First-principles data

Calculations on the [Ru(C5H7O2)(H2O)4]²⁺ complex in water (octahedral, doublet, ligand bound by 2 carbonyl O; ligand, in any protonation state: acetylacetonate) with ωB97M-V/SMD//B3LYP-D4 with no outer waters yield an IAO net charge q(Ru) of 1.39 e, an intrinsic atomic orbital charge on the acetylacetonate ligand of -0.28 e, an average net charge per water ligand from IAO population analysis of 0.22 e, an IAO charge on the most positive H of 0.452 e and a spin population on Ru of 0.90. With ωB97M-V/SMD//B3LYP-D4 with no outer waters, we obtain for aqueous [Ru(C2H8N2)(H2O)4]³⁺ (octahedral, doublet, ligand bound by 2 amine N; ligand, in any protonation state: ethylenediamine) an IAO net charge q(Ru) of 1.34 e, an intrinsic atomic orbital charge on the ethylenediamine ligand of 0.74 e, an average net charge per water ligand from IAO population analysis of 0.23 e, an IAO charge on the most positive H of 0.458 e and a spin population on Ru of 0.96.